Calculated properties

GaN(1-100)–SiO2 interface structure, Ga atom (bonded to 3 N at 1.97 to 2.07 Å and 1 Ga at 2.65 Å; 1.9 Å from the defect's centre; 4.5 Å into the GaN from the interface) (the lower in binding energy of 2 such) at an N vacancy (charge -1; 3.4 Å into the GaN from the interface) in a stack
functional: HSE06
remark: one small model of the interface
q_Ga (IAO, ground state): 0.54 e